DFT results

With DFT (LDA), we obtain for Rb$_{4}$Te$_{3}$Se (Pm, #6) ((001) plane strained biaxially by +1.5%) a calculated band gap of 0.7 eV.